DFT results

At the PBE+D3(BJ) level, a sheet of BaPbSn2F8 (+3% biaxial strain in its plane) shows an ionization energy of 6.0 eV. According to PBE, ScIn₂GaO₆ in No. 146 has a lowest optical phonon at the zone centre (negative if imaginary) of 129.7 cm⁻¹. According to PBEsol, Sr2ZrSnO6 in I4/m has a density of 5.914 g/cm³, a mean distance to the nearest neighbour of 2.169 Å, a lattice constant a of 5.720 Å, a lattice constant c of 8.258 Å and a mean distance from the Zr site to its 6 nearest neighbours of 2.076 Å. At the MACE-MPA-0 (machine-learned potential) level, Ba₂PbSnO₆ in No. 123 (remark: without LO-TO splitting) shows a highest zone-center phonon frequency of 608 cm-1. According to PBEsol, Ga2SbBi in R3m (on the lattice of Al2SbBi) (remark: without LO-TO splitting) has a highest zone-center phonon frequency of 200 cm-1. At the PBEsol level, Ti2Ta2NbCo5 in P4/mmm shows a density of states within about 0.2 eV of the Fermi level of 1.114 states/eV per atom. According to PBEsol, Cd₃P₂ in No. 224 has a formation energy of 0.2 eV/atom. In experiments on Cd3P2 (P42/nmc), the formation enthalpy is -27.4 kcal/mol (298 K). According to HSE06, ordered W₀.₅Mo₀.₅O₃ in No. 85 has a theoretical band gap of 1.6 eV. At the LDA level, Ta₂MoHg in No. 225 shows a volume of 17 Å³/atom. According to PBE, CuSe₂ in No. 58 has a density of states within about 0.2 eV of the Fermi level of 0.498 states/eV per atom, a Drude plasma energy (mean over directions) of 4.589 eV and a resistivity times mean free path, ρλ (mean over directions) of 13.61 10⁻¹⁶ Ω m². Measurements on CuSe2 (phase not stated) find a plasma energy of 5.4 eV (approximate, free-carrier part with interband transitions removed, reflectivity Drude-oscillator fit). According to LDA, Sr₂ZrPbO₆ in No. 123 has a formation energy of -2.8 eV/atom. According to PBE, MgCu2TiO4 in C2/m has a theoretical smallest direct gap of 0.918 eV. At the PET-MAD-S 1.6 (machine-learned potential) level, AlSbP₂Br₂ in No. 10 (at 3 GPa) shows a volume of 23 Å³/atom. According to PBE, a two-dimensional structure of ordered W₀.₅Mo₀.₅Te₂ has a density of states at the Fermi level of 0.187 states/eV per atom. According to PET-OMAD-S (machine-learned potential), HfZr₃C₂N₂ in No. 8 (-4.5% biaxial strain in the (001) plane, other dimensions held) has an energy relative to the unstrained cell of 100.3 meV/atom and a mean in-plane stress, positive in tension of -33.07 GPa. According to HSE06@PBE, HfWO₅ in No. 107 has a theoretical smallest direct gap of 3.280 eV.